Simulation summary

fluorinated (-111)-oriented slab of monoclinic ZrO2 with 18.0 × 10¹⁴ fluorine atoms per cm², reaction Zr* + 4 F* + 3 Sn(acac)2(g) → Zr vacancy + ZrF(acac)3(g) + 3 SnF(acac)(g) at a top Zr atom (originally bonded to already come out onto the surface, 6.4 Å from its site, and has 6 F), in a rebuilt form of the surface, 1.33 nm² cell / r2SCAN+rVV10 (remark: this method missed its lab check on which materials etch; the surface has many rebuilt forms, and lower ones may exist; the surface is metastable, as it has a lower form) / net reaction energy per atom removed 1.64 eV
amorphous phase of In-Ga-Zn-O with 2:1:2 cation stoichiometry, O atom (bonded to 2 In and 1 Zn; 3.94 Å from the defect) at interstitial H (charge -1; as a hydroxyl; nearest metals Zn at 2.3 Å, Zn at 2.4 Å, In at 2.5 Å, In at 2.7 Å and In at 3.3 Å) / LAK on r2SCAN geometries (remark: such values missed their lab check; a learned potential made the glass; metals trap two of the electrons, and in HSE06 such forms are almost never as stable as charge +1; includes a lasting rearrangement of the glass) / C_Q (e²qQ/h) of ¹⁷O 3.16 MHz
nickel monosilicide (NiSi) (space group No. 62), free-standing (010) nanofilm (thickness 0.17 nm), 1 atomic layer, 300 K, current along [100] / RPBE on rescaled r2SCAN geometries (remark: not checked against measurements; as cut, the layer is separate chains rather than a bonded sheet; partly reconstructed from the ideal cut) / ballistic electrical conductance per unit transverse length 1.81 G₀/nm / Sharvin conductance per unit area 0.829 ×10¹⁵ S/m² / per-area ballistic conductance ratio (G/A)/(G/A)_bulk 1.30 / ratio of electrical conductivity to that of the bulk for a common constant relaxation time 0.677
amorphous InGaZnO4 with 6.9 OH/nm², reaction O-WF5* + H2O → O-WF4(OH)* + HF (co-reactant's ligand exchange; following O-H* + WF6 → O-WF5* + HF; the grafted W is bonded to one O and one OH of the surface), 1.16 nm² cell / r2SCAN+rVV10 (remark: one patch of a glass that a learned potential made) / W-O bond length of the newly formed bond in the product 2.10 Å
gaseous bis(dimethylamino)silane (SiH2(NMe2)2), C atom (bonded to 3 H and N; one of 4 alike), isolated molecule / PBEsol ΔSCF on r2SCAN+rVV10 geometries / C 1s BE (vs. E_vac, one-point calibration to experiment) 291.24 eV / E_B(C 1s) − E_B(C 1s of C bonded to 4 H in gas-phase CH4) 0.40 eV
wurtzite AlN co-doped with Zn (16.7% of cation sites) and Hf (16.7% of cation sites), (0001) film at -2% biaxial strain, one quasi-random Al32Zn8Hf8N48 cell / LDA (remark: the same calculation in r2SCAN+rVV10 missed its lab check) / in-plane optical dielectric constant (perpendicular to c) 5.49 / ε_∞ parallel to c 5.75
gaseous RhCl(NH2)⁻, anion of: amidochlororhodium / ωB97M-V//ωB97X-D3(BJ) / spin multiplicity of the ground state 3
missing O atom with H added, near the boundary of amorphous Al2O3 on amorphous In3GaZn2O8, 0.4 Å into the amorphous Al2O3 from interface 1 / r2SCAN (remark: one site in one model; a lower structure may be missing; the passivant doesn't stay bonded at the defect; includes a wider rearrangement of the stack; its depth differs with its charge; not checked against measurements) / ΔE of the passivation reaction with H2 molecules as reference, E_F = midgap of a-In3GaZn2O8 (ΔE < 0 exothermic) -1.26 eV
carbon impurity at the CSL Σ5 (310)[001] symmetric tilt boundary in fcc copper, one solute atom per 0.81 nm² / PBEsol (remark: only its sign in r2SCAN was checked against measurements) / Δ(2γ_int) per solute atom in the Rice-Wang model, solute at its most stable site on either fracture surface (negative = embrittling) 0.02 eV
1.3×10²¹ cm⁻³ Te-doped SiC (polytype 4H, P63mc, Si-site dopant fraction 2.78%), periodic array of neutral dopants, site beside 4 C (quasi-cubic), at the undoped r2SCAN lattice, site symmetry m, no spin-orbit coupling / r2SCAN (remark: not checked against measurements; another form is close in energy, and other methods may prefer it) / valence-band shift ΔE_v relative to the undoped crystal, aligned at the host cores -0.051 eV / band-unfolding weight of the VBM state 97 % / Te share of the VB edge 0.8 %
gas-phase reaction Cu(OEt) → Cu(OH) + C2H4 / ωB97M(2)//PBE0-D3(BJ) (remark: not checked against measurements) / ΔrH(298 K) 51.7 kJ mol⁻¹
germanium (Ge), (N_Ge–O_i) defect complex, at the measured lattice, charge -1 / r2SCAN / QTAIM charge of a single Ge atom 1.2 Å away from the defect centre 1.07 e / QTAIM charge of a single Ge atom 2.2 Å away from the defect centre 0.55 e / QTAIM charge of a single Ge atom 2.9 Å away from the defect centre 0.06 e / QTAIM charge of a single Ge atom 3.1 Å away from the defect centre -0.04 e / ⟨q_Bader⟩ over 2 Ge atoms at 3.2 Å from the defect centre 0.53 e / QTAIM charge of a single Ge atom 3.4 Å away from the defect centre 0.04 e
Zn_4 cluster on monolayer WSe2, lowest form found, unreacted with the surface / rev-vdW-DF2 (remark: the same calculation in r2SCAN+rVV10 missed its lab check) / binding energy per atom relative to isolated adatoms (positive = bound) 0.15 eV / detachment energy of one atom to an isolated adatom 0.23 eV / energy per atom above the bulk-metal reference 0.81 eV / per-atom atomization energy of the supported cluster, to free atoms and the bare surface 0.30 eV / splitting energy into 2-atom + 2-atom adsorbed clusters 0.43 eV
decomposition of adsorbed SiCl2OC(CH3)(CHC(CH3)(O)) to adsorbed SiClOC(CH3)(CHC(CH3)(O)) and an adsorbed chlorine atom on the silicon-terminated (011) surface of PtSi (indexed with b < a < c) / harmonic transition-state theory on optB88-vdW//rev-vdW-DF2 (remark: the same calculation in rev-vdW-DF2 missed its lab check on barriers; the barrier may be far too high, as the path may not begin at the reactant's lowest pose) / log10 of the forward rate coefficient in s⁻¹ at 200 °C 7.7 / log10 of the forward rate coefficient in s⁻¹ at 300 °C 8.6 / log10 of the forward rate coefficient in s⁻¹ at 400 °C 9.2 / log10 of the site-normalized backward rate constant in s⁻¹ at unit coverages, 300 °C 6.0
the gas-phase dissociative electron attachment e⁻ + WO2Br → WO2⁻ + Br / r2SCAN-D4//ωB97X-D3(BJ) (remark: not checked against measurements; includes a large, rough spin-orbit shift) / thermodynamic threshold energy at 0 K 2.26 eV
a free-standing (100) film of 6 cation layers cut from polar orthorhombic (Pca21) HfO2, polar axis c, 1×2 cell, bare, doped with 1 La for Hf and 1 interstitial H per 51 Å² cell, dopants in the second cation layer / LDA on r2SCAN+rVV10 geometries (remark: the same calculation in r2SCAN+rVV10 missed its lab check; includes a lasting rearrangement of the host; includes a move of the H to the surface; the doped film is only metastable with the dopants in the middle) / segregation energy relative to the film center (negative if favorable) -0.507 eV per La
H3O⁺-assisted hydrolysis of Si(OSiH3)3–OH (a cluster mimicking SiO2) at the Si–O bond in water, 3 further explicit waters, etchant at 1 mol/L, associative path / PBE0-D3(BJ)/SMD//B3LYP-D4 (remark: this method missed its lab check; the change with temperature is unreliable; probably too high, as the hydronium must stay beside the bond) / base-10 logarithm of the per-bond Eyring rate in s⁻¹ at 80 °C and an etchant concentration of 1 mol L⁻¹ -0.7 / base-10 logarithm of the per-bond Eyring rate in s⁻¹ at 160 °C and an etchant concentration of 1 mol L⁻¹ 0.1
monoclinic ZrO2 (space group P21/c), interstitial Ni / r2SCAN / shortest Ni–O bond length, q = +3 1.79 Å
TaMoN (space group No. 129) / r2SCAN with spin–orbit coupling + Boltzmann transport (remark: the same calculation in r2SCAN missed its lab check; the phonons aren't converged; the lattice has imaginary phonons at 295 K in one or more functionals) / a-axis phonon-limited resistivity at 373 K 12.1 μΩ-cm / ρ_ph along the c axis at 373 K 94.0 μΩ-cm / directionally averaged electron-phonon resistivity at 373 K 17.1 μΩ-cm
lanthanum and germanium co-doped monoclinic ZrO2 (P21/c) on 6.25% and 3.12% of cation sites respectively, with 1.56% of O sites vacant for charge compensation, stress-free, one quasi-random Zr29La2GeO63 cell / r2SCAN (remark: not checked against measurements) / relative energy with respect to the ferroelectric Pca2_1 phase -29.9 meV per formula unit
gas-phase oxidative addition Ru(cod)(CO)2 + H2 → RuH2(cod)(CO)2, cod: 1,5-cyclooctadiene / ωB97X-D3(BJ) / reaction entropy change ΔS at 298 K and a pressure of 1 bar -130.2 J/(mol K) / ZPE correction to ΔH_rxn 20.9 kJ mol⁻¹
reaction BH2⁺(g) → BH(g) + H⁺(g) / ωB97M-V//ωB97X-D3(BJ) (remark: not checked against measurements) / ΔE_diss(0 K) 8.75 eV
Mo(ads) on Mo(110) (O precoverage: 8.0 atoms per nm²), 1.12 nm² cell / rev-vdW-DF2 (remark: this method missed its lab check on clean surfaces) / ΔE_f (reference: Mo(s)) 1.86 eV / E_ads − E_ads(clean surface), positive if weaker 0.74 eV
the gas-phase ligand exchange NbBr5 + Al(CH3)2Cl → NbBr4Cl + Al(CH3)2Br / collision-limit rate theory on r2SCAN-D4//ωB97X-D3(BJ) (remark: not checked against measurements; no saddle was found, and the real rate may be far lower) / upper limit to log₁₀ k at 100 °C (high-pressure limit, k in cm³ molecule⁻¹ s⁻¹) -9.8 / upper limit to log₁₀ k at 200 °C (high-pressure limit, k in cm³ molecule⁻¹ s⁻¹) -9.7 / upper limit to log₁₀ k at 300 °C (high-pressure limit, k in cm³ molecule⁻¹ s⁻¹) -9.7 / upper limit to log₁₀ k at 400 °C (high-pressure limit, k in cm³ molecule⁻¹ s⁻¹) -9.7